When Ru on the W site at the (114)[1-10] symmetric tilt grain boundary in C11b WSi2 (replacing W at the most compressed boundary site, coverage of one solute atom per 0.82 nm²) is calculated with DFT-r2SCAN (remark: not checked against measurements), the energy change on moving the solute from a substitutional site in bulk WSi2 to the segregation site is -0.29 eV. We ran DFT-r2SCAN on Al substituting for Si at the coincidence interface of tetragonal WSi2(110) with Ta-terminated WC-type TaN(0001) (substituting on the most open Si site, one solute atom per 0.71 nm², matched at 4:9 surface cells, rotated by 0.2°, TaN strained by 3.1% and 2.3%) (remark: not checked against measurements; an idealized interface, with no sites tried inside the TaN) and found that its energy change on moving the solute from a substitutional site in bulk WSi2 to the segregation site is -0.19 eV. We ran DFT-PBEsol on the Ti-for-W substitution at the coincidence interface of Si-terminated 3C-SiC(111) on tetragonal WSi2(110) (one impurity atom per 0.71 nm², near-coincidence match of 4:9 surface cells, in-plane rotation 0.2°, misfit accommodated by straining SiC -1.7% and -2.5%) (remark: not checked against measurements; an idealized interface, with no sites tried inside the SiC) and found that its solute binding energy at the most stable site relative to a substitutional site in bulk WSi2, negative if bound is -0.27 eV.